| compound | symmetry | expt. | functional | remark | result |
|---|---|---|---|---|---|
| α-trisilicon tetranitride | - | refractive index 2.1 (α, single crystal); Si3N4 (amorphous): electronic permittivity 4.2 | hybrid DFT (HSE06) | - | ion-clamped dielectric constant 3.94; refractive index 1.99; linear birefringence 0.012; optical reflectivity at photon energies below Eg 0.109; electronic polarizability 8.64 Å³ per formula unit |
| TaCoGe | F-43m | - | DFT (r2SCAN) | - | ion-clamped dielectric constant 18.2; ionic contribution to the dielectric constant 9.23; refractive index 4.27; linear birefringence 0.000; optical reflectivity at photon energies below Eg 0.385; electronic polarizability 9.23 Å³ per formula unit |
| GdMoO5 | P2_1/c | - | hybrid DFT (HSE06) | - | ion-clamped dielectric constant 3.48; refractive index 1.87; linear birefringence 0.042; optical reflectivity at photon energies below Eg 0.091; electronic polarizability 11.2 Å³ per formula unit |
| AgCs2S4Ta | Fddd | - | r2SCAN and r2SCAN+rVV10 | - | ion-clamped dielectric constant 3.79; ionic contribution to the dielectric constant 2.45; refractive index 1.95; linear birefringence 0.252; optical reflectivity at photon energies below Eg 0.103; electronic polarizability 29.3 Å³ per formula unit |
| cadmoselite (cadmium(II) selenide) | - | electronic permittivity 5.98 (wurtzite, averaged), refractive index 2.5 (infrared transparency range), size of the birefringence 0.019 (single crystal, positive uniaxial) | hybrid DFT (HSE06) | - | ion-clamped dielectric constant 5.96; refractive index 2.44; linear birefringence 0.019; optical reflectivity at photon energies below Eg 0.175; electronic polarizability 8.46 Å³ per formula unit |
| CaO12P3TiW | Cc | - | hybrid DFT (HSE06) | - | ion-clamped dielectric constant 3.02; refractive index 1.74; linear birefringence 0.054; optical reflectivity at photon energies below Eg 0.073; electronic polarizability 23.1 Å³ per formula unit |
| Mg6SSe5 | C2/m | - | DFT (r2SCAN) | - | ion-clamped dielectric constant 5.61; ionic contribution to the dielectric constant 11.5; refractive index 2.37; linear birefringence 0.002; optical reflectivity at photon energies below Eg 0.165; electronic polarizability 34.7 Å³ per formula unit |
| HgK2O2 | I4/mmm | - | DFT (r2SCAN) | - | ion-clamped dielectric constant 2.98; ionic contribution to the dielectric constant 3.02; refractive index 1.73; linear birefringence 0.211; optical reflectivity at photon energies below Eg 0.071; electronic polarizability 10.1 Å³ per formula unit |
| BaS3Sn2 | P2_1/m | - | r2SCAN and r2SCAN+rVV10 | - | ion-clamped dielectric constant 7.96; ionic contribution to the dielectric constant 12.7; refractive index 2.82; linear birefringence 0.076; optical reflectivity at photon energies below Eg 0.227; electronic polarizability 26.9 Å³ per formula unit |
| cadmium tetraphosphide (CdP4) | P2_1/c | - | hybrid DFT (HSE06) | - | ion-clamped dielectric constant 10.2; refractive index 3.20; linear birefringence 0.250; optical reflectivity at photon energies below Eg 0.274; electronic polarizability 18.6 Å³ per formula unit |
| zinc metagermanate (ZnGeO3) | Amm2 | - | hybrid DFT (HSE06) | - | ion-clamped dielectric constant 2.91; refractive index 1.71; linear birefringence 0.143; optical reflectivity at photon energies below Eg 0.068; electronic polarizability 6.59 Å³ per formula unit |
| dysprosium sesquioxide (Dy2O3) | Ia-3 | refractive index 2.09; Dy2O3 (Ia-3): electronic permittivity 3.42 (optical region, evaporated thin film) | DFT (r2SCAN) | - | ion-clamped dielectric constant 3.80; ionic contribution to the dielectric constant 9.04; refractive index 1.95; linear birefringence 0.000; optical reflectivity at photon energies below Eg 0.104; electronic polarizability 8.57 Å³ per formula unit |
| MgO6RhY2 | P2_1/c | - | PBEsol+U | - | ion-clamped dielectric constant 7.67; ionic contribution to the dielectric constant 11.9; refractive index 2.77; linear birefringence 0.377; optical reflectivity at photon energies below Eg 0.220; electronic polarizability 18.5 Å³ per formula unit |
| Ga3InN4 | P3m1 | - | hybrid DFT (HSE06) | - | ion-clamped dielectric constant 5.63; refractive index 2.37; linear birefringence 0.055; optical reflectivity at photon energies below Eg 0.166; electronic polarizability 14.4 Å³ per formula unit |
| F6RhY | R-3 | - | hybrid DFT (HSE06) | - | ion-clamped dielectric constant 2.42; refractive index 1.55; linear birefringence 0.032; optical reflectivity at photon energies below Eg 0.047; electronic polarizability 8.98 Å³ per formula unit |
| MgCr5S8 | I-4m2 | - | hybrid DFT (HSE06) | - | ion-clamped dielectric constant 7.68; refractive index 2.77; linear birefringence 0.022; optical reflectivity at photon energies below Eg 0.221; electronic polarizability 42.6 Å³ per formula unit |
| Ga2I3 | P2_1/c | - | hybrid DFT (HSE06) | - | ion-clamped dielectric constant 5.22; refractive index 2.29; linear birefringence 0.071; optical reflectivity at photon energies below Eg 0.153; electronic polarizability 25.6 Å³ per formula unit |
| molybdic anhydride (MoO3) | P-1 | MoO3 (Pnma): electronic permittivity 5.7, refractive index 2.3 | DFT (r2SCAN) | - | ion-clamped dielectric constant 5.40; ionic contribution to the dielectric constant 22.2; refractive index 2.32; linear birefringence 0.410; optical reflectivity at photon energies below Eg 0.159; electronic polarizability 7.59 Å³ per formula unit |
| O14Rb2Te2U3 | P-1 | - | hybrid DFT (HSE06) | - | ion-clamped dielectric constant 3.29; refractive index 1.81; linear birefringence 0.242; optical reflectivity at photon energies below Eg 0.084; electronic polarizability 39.3 Å³ per formula unit |
| A-site-ordered perovskite Cu3Fe4O12Sm | - | - | r2SCAN+U and HSE06 | - | ion-clamped dielectric constant 7.69; ionic contribution to the dielectric constant 14.9; refractive index 2.77; linear birefringence 0.000; optical reflectivity at photon energies below Eg 0.221; electronic polarizability 33.2 Å³ per formula unit |
| potassium octahydridotriborate (KB3H8) | Cmcm | - | hybrid DFT (HSE06) | - | ion-clamped dielectric constant 2.50; refractive index 1.58; linear birefringence 0.081; optical reflectivity at photon energies below Eg 0.051; electronic polarizability 9.24 Å³ per formula unit |
| Ba6Sc2W3O18 | R-3m | - | DFT (r2SCAN) | - | ion-clamped dielectric constant 4.53; ionic contribution to the dielectric constant 28.1; refractive index 2.13; linear birefringence 0.064; optical reflectivity at photon energies below Eg 0.130; electronic polarizability 52.6 Å³ per formula unit |
| calcium metatantalate (CaTa2O6) | P-31m | - | DFT (r2SCAN) | has imaginary modes | ion-clamped dielectric constant 3.97; refractive index 1.99; linear birefringence 0.332; optical reflectivity at photon energies below Eg 0.110; electronic polarizability 14.2 Å³ per formula unit; highest longitudinal-optic (LO) polar mode frequency 726 cm-1 |
| Ba2GeO2S2 | P2_1/m | - | hybrid DFT (HSE06) | - | ion-clamped dielectric constant 3.88; refractive index 1.97; linear birefringence 0.070; optical reflectivity at photon energies below Eg 0.106; electronic polarizability 18.4 Å³ per formula unit |